DFT results

compound, system, method, remark, Ez in the film (+z along the out-of-plane polarization) [MV/cm]
tetragonal BaTiO3(001) thin film (space group P4mm) with platinum (001) top and bottom electrodes shorted together, "17 cation planes thick, ending in BaO, fcc Pt strained to fit the film, abrupt single-domain model", LDA on r²SCAN+rVV10 geometries, not checked against measurements, 1.1
shorted ferroelectric capacitor with P4mm BaTiO3(001) meeting the terminal Co plane of CoAl(001) at both interfaces, "tFE = 17 cation layers, BaO-terminated, CoAl (CsCl type) strained to the FE lattice, sharp interfaces, single domain", RPBE on r²SCAN+rVV10 geometries, "not checked against measurements; sensitive to spin; carriers spilled into the film in r2SCAN+rVV10, so barriers and fields reflect a pinned band edge, not the interface", -2.0
a shorted capacitor of polar (Pca21) Hf0.5Zr0.5O2 (001) between W(110) electrodes, "8 cation planes thick, ordered alloy, bcc W strained to fit the film, abrupt single-domain model, polarization counted from cubic fluorite, with 1/2 O removed and 1/2 F added for each outermost cation at its top interface, polarized toward the top interface", PBEsol on r²SCAN+rVV10 geometries, not checked against measurements, 0.5
a shorted capacitor of wurtzite AlN (0001) between N-ended WN(0001) electrodes, "8 cation planes thick, NiAs-type WN strained to fit the film, abrupt single-domain model", TASK on r²SCAN+rVV10 geometries, not checked against measurements; an electrode reconstructed; sensitive to spin, 1.0